{"formula": "tetragonal Nb5Se4 (001)", "sg": "I4/m", "case": "film thickness 3.4 Å", "xc": "PET-MAD-S 1.6 (machine-learned potential)", "E_surf [J m⁻²]": 1.44}